When Co₄Ga₄Ho₃ (space group I4̄3m, no. 217) is calculated with revTPSS, the density ρ is 9.13 g/cm^3 and the N(E_F) is 0.76 per eV per atom.
We ran r2SCAN on zinc-blende GeSn and found that its density ρ is 5.52 g/cm^3, its E_coh is 3.54 eV/atom and its N(E_F) is 0.00 per eV per atom.